Calculated properties

Al2PAs in R3m, -0.8% equibiaxial strain in (10-10); HSE06; computed band-gap energy: 1.99 eV
Pb4PtSe2Te3 in I4mm; PBEsol; mean density of states in a window of roughly ±0.2 eV centred on EF: 0.252 states/eV per atom